At the MACE-MPA-0 (machine-learned potential) level, rhombohedral intermetallic SrMgAuAg (space group R3m, no. 160) shows an elastic stiffness constant C44 of 16.89 GPa, a polycrystalline Poisson's ratio ν (Hill average) of 0.271, a polycrystalline longitudinal sound velocity of 3.050 km/s, a transverse sound velocity vt of the polycrystalline aggregate of 1.709 km/s and a Debye characteristic temperature from elastic data of 190.8 K.

According to r2SCAN, cubic intermetallic Ti₂CrFe (space group Fm3̄m, no. 225) (remark: doubtful) has an average volume per atom of 14 A^3/atom.

At the PBEsol level, trigonal intermetallic Mn₂NiPt₉ (space group P3̄m1, no. 164) ((0001) biaxial strain, ε∥ = +2.4%, ε⊥ = 0) shows a density of states within about 0.4 eV of the Fermi energy of 1.131 states/eV per atom, a spin polarization near the Fermi level of -2.28 %, a largest atomic spin magnetic moment of 3.829 Bohr magnetons, a total energy per atom referenced to zero strain of 28.00 meV per atom and a direction-averaged in-plane stress σip (positive for tension) of 12.08 GPa.

According to r2SCAN, orthorhombic intermetallic LaIrPt (space group Imma, no. 74) has an average volume per atom of 19 A^3/atom.

At the MACE-MPA-0 (machine-learned potential) level, rhombohedral ordered Ga₀.₄Sc₀.₆N (space group R3m, no. 160) shows an average volume per atom of 14 A^3/atom.

According to PET-OMat-S (machine-learned potential), tetragonal intermetallic In₂NiCu (space group P4/mmm, no. 123) (remark: without LO-TO splitting) has a highest phonon wavenumber at q = 0 (without LO–TO splitting) of 162 cm^-1.

According to PBEsol, tetragonal RbK₂TeF (space group P4/mmm, no. 123) has an electron effective mass m* of 0.26 m0.

According to PET-MAD-S 1.6+D3(BJ) (machine-learned potential), orthorhombic BAl₄As₄Sb (space group Imm2, no. 44) has a ΔEf of -0.3 eV atom⁻¹.